Calculated properties

At the r²SCAN level, a (0 0 1) slab of Y₅CSe₄ [I4/m] shows a r²SCAN adsorption energy of N of -1.44 eV.
According to derived from a search for surface states (r²SCAN+rVV10), ZnBe₃Se₄ [Amm2] (remark: may differ on a face or cut of like energy) has a bulk bandgap retention at the surface with a semilocal functional of 91 %.
According to PBEsol, Ca₂BiScO₆ [P2₁/c] has a volume of 12.8 Å3/atom.
According to HSE06, Li₄TaSb₁₁O₃₂ [Fmmm] has a magnetization M of 0.00 μB per atom.
At the the study of doping limits (r²SCAN, against HSE06's band edges) level, β-NaFeO2-type magnesium tin nitride shows a p-type Fermi level limit above Ev of 1.16 eV, an E_CBM − E_pin for n-type doping of -0.55 eV and a min(n-type doping limit below CBM, p-type doping limit above VBM) of -0.55 eV.
At the r²SCAN level, KFe12Sb6 [P-31m] shows a formation enthalpy of 0.01 eV/atom.
At the r²SCAN level, DyOCl (dysprosium oxide chloride) [R-3m] shows a shear modulus of 17 GPa and an E-modulus of 42 GPa.
At the r²SCAN level, Sc₆MoO₁₂ [R-3] shows a formation enthalpy of -3.49 eV/atom.
According to r²SCAN, a (0001) slab of Ti₃Mo₂Ru₂ [R-3m] has a specific surface energy of 2.80 J/m^2.
According to r²SCAN, a (1 1 0) slab of alpha′-digallium trisulfide [Cc] (remark: may be polar) has a specific surface energy of 0.52 J/m^2.
According to HSEsol, HfGeO4 [I41/a] has a formation enthalpy of -2.80 eV/atom.
At the G0W0 with spin-orbit coupling level, MgIn₂S₄ (magnesium thioindate) [Fd-3m] shows a theoretical E_gap of 3.10 eV.